Calculated properties

Formula & System & Theory & Remark & Result \\
\hline
amorphous SiO2 surface with OH at an areal density of 4.1 nm⁻² & Si atom (in SiH; bonded to H, and to 3 O of the surface) of the adsorbed product of the step O-H* + (O)2SiHCl* → (O)3SiH* + HCl (earlier: SiHCl3 binds at O-H and loses Cl as HCl, then the grafted group loses Cl as HCl to another O-H), 0.69 nm⁻² coverage & HSE06 ΔSCF on r²SCAN+rVV10 geometries & its lab check passed, but had no case like this; one small patch, and a learned potential made the glass; the surface is metastable, as it has a lower form; the product may have lower forms & core-level Si 2p3/2 binding energy (from the vacuum level of the adsorbate-free surface, calibrated to one measured line) 108.78 eV; core-level Si 2p3/2 binding-energy shift (relative to the substrate's own line) -0.13 eV \\
H/Si(111) (1 ML, one H on each top Si) & surface Si atom (bonded to 3 Si, and to Mo of the adsorbate; level with the adsorbate-free surface's top heavy atom) beside the adsorbed product of the step Si-H* + MoO2Cl2 → Si-MoO2Cl* + HCl, 0.87 nm⁻² coverage & PBEsol ΔSCF on r²SCAN+rVV10 geometries & its lab check passed, but had no case like this; the product may have lower forms & core-level Si 2p3/2 binding energy (from the vacuum level of the adsorbate-free surface, calibrated to one measured line) 104.14 eV; core-level Si 2p3/2 binding-energy shift (relative to the substrate's own line) 0.01 eV \\
bare (010) surface of NiSi (space group Pnma, b < a and b < c) & surface Si atom (bonded to 4 Ni and Si, and to O of the adsorbate; 0.1 Å above the adsorbate-free surface's top heavy atom) beside intact adsorbed acetone, 0.89 nm⁻² coverage & RPBE ΔSCF on r²SCAN+rVV10 geometries & its lab check passed, but had no case like this; the thin slab distorts; the surface is metastable, as it has a lower form & core-level Si 2p3/2 binding energy (from the Fermi level, calibrated to one measured line) 99.83 eV; core-level Si 2p3/2 binding-energy shift (relative to the substrate's own line) 0.15 eV \\